Computed values

Within harmonic transition-state theory on r2SCAN+rVV10//rev-vdW-DF2, the reaction Mo((CH3)3CN)2(N(CH3)2)2* → Mo((CH3)3CN)2(N(CH3)2)* + N(CH3)2* on Mo(110) precovered with 3.4 C2H5 per nm² (slab cell with a surface area of 1.75 nm²) (remark: the same calculation in rev-vdW-DF2 missed its lab check on clean surfaces' barriers; the barrier may be too high, as the path starts above the reactants' lowest state; may be too fast, as any rise to the separated fragments isn't counted) is found to have a log10 of the reactive sticking probability at 300 °C, assuming no blocking by the layer of 0.0.